Compound & Symmetry & System & Theory & Remark & Defect formation enthalpy ΔH$_{f}$ [eV] \\
\hline
IrMnO$_{4}$ & I4$_{1}$md, No. 109 & neutral native oxygen interstitial ($\mathrm{O_{i}}$), 24-atom cell, from the pure elements & GGA-PBEsol & - & 2.85 \\
CaGa$_{2}$SiN$_{4}$ & I-42m, No. 121 & neutral silicon vacancy ($\mathrm{V_{Si}}$), 32-atom cell, from the pure elements & MACE-MPA-0 (machine-learned potential) & - & 9.93 \\
Pt$_{2}$NiCu$_{5}$ & Pbam, No. 55 & neutral nickel vacancy ($\mathrm{V_{Ni}}$), 32-atom cell, from the pure elements & HSE & doubtful: it includes the strain energy of another functional's geometry & 0.81 \\
Cd$_{5}$Zn$_{5}$S$_{8}$Se$_{2}$ & Cm, No. 8 & neutral zinc vacancy ($\mathrm{V_{Zn}}$) (site 4 of 5), 40-atom cell, from the pure elements & SevenNet-l3i5 (machine-learned potential) & - & 3.06 \\
InAl$_{3}$As$_{3}$Sb & R3m, No. 160 & neutral native arsenic interstitial ($\mathrm{As_{i}}$), 32-atom cell, from the pure elements & r²SCAN & - & 3.18 \\
Zr$_{3}$IrRh$_{2}$Zn$_{3}$ & P31m, No. 157 & neutral nitrogen interstitial ($\mathrm{N_{i}}$), 27-atom cell, from the pure elements & GGA-PBEsol & - & -1.28 \\
Ti$_{4}$Pt$_{4}$GeSi$_{3}$ & R3m, No. 160 & neutral platinum-on-titanium antisite defect ($\mathrm{Pt_{Ti}}$) (site 1 of 4), 36-atom cell, from the pure elements & r²SCAN & - & 4.27 \\
SnGe$_{6}$STe$_{6}$ & Cm, No. 8 & neutral germanium vacancy ($\mathrm{V_{Ge}}$) (site 5 of 6), 42-atom cell, from the pure elements & r2SCAN+rVV10 & doubtful & 0.37 \\
Pt2SnBi & P-6m2 & neutral Bi-on-Pt antisite, 32-atom cell, from the pure elements & HSE & doubtful: it includes the strain energy of another functional's geometry & 2.82 \\
ordered Sn$_{0.1875}$Ge$_{0.8125}$ & Cm, No. 8 & neutral germanium vacancy ($\mathrm{V_{Ge}}$) (site 4 of 13), 48-atom cell, Ge-rich & SG4 & doubtful: it includes the strain energy of another functional's geometry & -0.39 \\
Ta$_{3}$MoS$_{7}$Se & R3m, No. 160 & neutral native molybdenum interstitial ($\mathrm{Mo_{i}}$), 36-atom cell, from the pure elements & HSE06+D3(BJ) & doubtful: it includes the strain energy of another functional's geometry & 1.01 \\
Ca$_{2}$ScRh$_{7}$P$_{3}$ & I-4m2, No. 119 & neutral phosphorus vacancy ($\mathrm{V_{P}}$) (5-fold site), 26-atom cell, from the pure elements & r²SCAN & - & 4.20 \\